* orthorhombic nickel monogermanide (Pnma, No. 62), under an applied pressure of 9 GPa: PBE density of states within about 0.2 eV of the Fermi energy 0.264 states/eV per atom